crystal  space group  case  theory  remark  result  expt.
C1 Hf4 N3  R-3m  -  Meep, on r2SCAN  -  wire grid polarizer contrast ratio at 365 nm 5.8 dB; pass-axis transmittance of the wire grid at 365 nm 65 %  -
Ba3In2O5Te  P4/mmm  -  r2SCAN  -  formation enthalpy -2.30 eV/atom  -
Ba2 Cl1 P7  P2₁/m  -  HSE06  -  calculated bandgap 2.29 eV  -
Cr3 Si1  Pm-3n  (111) surface plane  r2SCAN  -  E_surf 2.45 J/m^2  -
Th3 Y1  Pm-3m  -  r2SCAN+rVV10  -  magnetization M 0.00 μ_B/atom  -
1T-TiSe₂  P-3m1  -  r2SCAN+D4  -  magnetization M 0.00 μ_B/atom  -
L12 MgAg3  Pm-3m  -  r2SCAN  -  unscreened plasma frequency ωp from the r²SCAN functional 8.97 eV; line resistivity at 8 nm linewidth and 300 K (square cross-section, r2SCAN) 12.6 μΩ·cm; ρph(77 K) from Ziman's formula with r2SCAN 0.58 μΩ·cm; electron transport lifetime τtr at 300 K (Drude model, r2SCAN) 20.2 fs; phonon-limited (1/ρ)(dρ/dT) at T = 300 K from r2SCAN 0.351 % per K; r2SCAN electrical resistivity anisotropy ratio (max/min) 1.00  -
Si2ON2  Cmc21  -  HSE06  -  position of the strongest Raman peak above 50 cm⁻¹ (HSE06) 183 cm-1; HSE06 Raman efficiency of the most intense line above 50 cm⁻¹ 54.6 10⁻⁹ per cm and steradian; HSE06 Raman efficiency summed over all non-longitudinal modes above 50 cm⁻¹ 72.2 10⁻⁹ per cm and steradian; fraction of the total integrated Raman intensity in the strongest peak (HSE06) 76 %; HSE06 maximum zone-center phonon frequency without the non-analytical term correction 1089 cm-1  -
HoNiSn  Pnma  -  r2SCAN  4f levels left out  calculated bandgap 0.00 eV  -
Mg2Mn3O8  P63mc  -  Boltzmann equation in r2SCAN+U  without scattering by spins  lattice thermal conductivity anisotropy κ_max/κ_min at 300 K (r2SCAN+U) 2.27; smallest eigenvalue of the κ_lat tensor (r2SCAN+U, T = 300 K) 10.44 W/m·K; r2SCAN+U BTE lattice thermal conductivity κ_lat at 300 K, averaged over x, y and z 19.29 W/m·K  -
face-centered cubic Pd  -  (211) surface plane  PBEsol  -  E_surf 1.94 J/m^2  Pd (fcc, Fm-3m): mean surface energy = 2.1 J/m²
Ba2 Cu1 I1 O2  P2₁/m  -  Meep, on r2SCAN with the gap of HSE06  -  wire grid polarizer contrast ratio at 193 nm 14.1 dB; pass-axis transmittance of the wire grid at 193 nm 46 %  -
Ba2TiSi2O8  P4bm  -  r2SCAN+U  -  static dielectric constant ε0 13.6  static permittivity = 15 (fresnoite, tetragonal, single crystal, along a, constant stress)
Gd1 Ni3  R-3m  -  phonons alone in PBEsol, with the spins held in order, at 300 K  -  electronic mean free path ℓ (300 K, phonon scattering only) 3.7 nm; resistivity due to electron-phonon scattering at 300 K 61.59 μΩ·cm  -
Li1 Mo2 O8 Tl3  P6₃mc  -  HSE06  -  calculated bandgap 4.70 eV  -
In3 Te2  R-3m  -  r2SCAN, from the optical spectrum  -  Drude plasma energy ħω_p 4.45 eV  -